SOGGA run on HgGeS, (11-20)-oriented slab, around 9 angstroms thick, outermost germanium swapped out for lead finished: calculated band gap = 0.56 eV
r2SCAN run on TaNb3Ni2Si4 in #8 finished: calculated band gap = 0.00 eV
LDA run on Fe2Pt3 in #43, (100) surface plane, 9.2 Å slab finished: calculated band gap = 0.00 eV
PBEsol run on Sr5Zn2 in #15 finished: calculated band gap = 0.00 eV